{"formula": "LaMg3(110) [Fm-3m]/MgO(100) [Fm-3m] junction", "xc": "r²SCAN+rVV10", "shortest interatomic distance across the interface [Å]": 2.22, "interfacial dipole shift [eV]": 1.61}
{"formula": "Cu(100) [Fm-3m]/Cu2ZnGeS4(001) [I-42m] junction", "xc": "r²SCAN+rVV10", "shortest interatomic distance across the interface [Å]": 2.37, "interfacial dipole shift [eV]": 0.36}
{"formula": "Ta2C(0001) [P-3m1]/MoTe2(0001) [P6_3/mmc] junction", "xc": "r²SCAN+rVV10", "shortest interatomic distance across the interface [Å]": 2.84, "interfacial dipole shift [eV]": 0.72}
{"formula": "Pm-3m MgPd(100) on Fd-3m Lu2Ti2O7(100)", "xc": "r²SCAN+rVV10", "shortest interatomic distance across the interface [Å]": 1.96, "interfacial dipole shift [eV]": -2.44}
{"formula": "Ta3AlC2(0001) [P6_3/mmc]/Ge(111) [Fd-3m] junction", "xc": "r²SCAN+rVV10", "shortest interatomic distance across the interface [Å]": 2.63, "interfacial dipole shift [eV]": 0.44}
{"formula": "I-42d ZnGeAs2(100) on P-4m2 AlGaAs2(001) [zincblende (100)], fit 3", "xc": "r²SCAN+rVV10", "shortest interatomic distance across the interface [Å]": 2.40}
{"formula": "Pbcn W2C(101) on R-3m RbErO2(0001)", "xc": "r²SCAN+rVV10", "shortest interatomic distance across the interface [Å]": 3.44, "interfacial dipole shift [eV]": 3.17}
{"formula": "Zr2InN(0001) [P6_3/mmc]/GdScO3(110) [Pnma] junction", "xc": "r²SCAN+rVV10", "shortest interatomic distance across the interface [Å]": 2.16, "interfacial dipole shift [eV]": 1.59}
{"formula": "P6/mmm TaB2(10-11) on F-43m GaP(110)", "xc": "r²SCAN+rVV10", "shortest interatomic distance across the interface [Å]": 1.95, "interfacial dipole shift [eV]": 0.01}
{"formula": "P63/mmc Ti(0001) on P-4m2 InGaSb2(100) [zincblende (110)]", "xc": "r²SCAN+rVV10", "shortest interatomic distance across the interface [Å]": 2.60, "interfacial dipole shift [eV]": 0.28}
{"formula": "Pt2Ge(10-10) [P-62m]/TeO2(101) [P4_12_12] junction", "xc": "r²SCAN+rVV10", "shortest interatomic distance across the interface [Å]": 1.82, "interfacial dipole shift [eV]": 0.15}
{"formula": "Mo2N(001) [I4_1/amd]/C(111) [Fd-3m] junction", "xc": "r²SCAN+rVV10", "shortest interatomic distance across the interface [Å]": 1.50}
{"formula": "Pm-3m ScPd3(111) on R-3 CaPtF6(01-12)", "xc": "r²SCAN+rVV10", "shortest interatomic distance across the interface [Å]": 1.98, "interfacial dipole shift [eV]": -1.29}
{"formula": "WN(10-12) [P-6m2]/SiB3(100) [Imma] junction", "xc": "r²SCAN+rVV10", "shortest interatomic distance across the interface [Å]": 2.09, "interfacial dipole shift [eV]": -0.54}
{"formula": "PtAl(100) [P2_13]/BN(110) [F-43m] junction", "xc": "r²SCAN+rVV10", "shortest interatomic distance across the interface [Å]": 1.89, "interfacial dipole shift [eV]": -0.83}
{"formula": "FeNi(101) [P4/mmm]/Ga2O3(0001) [R-3c] junction", "xc": "r²SCAN+rVV10", "shortest interatomic distance across the interface [Å]": 2.12, "interfacial dipole shift [eV]": 0.46}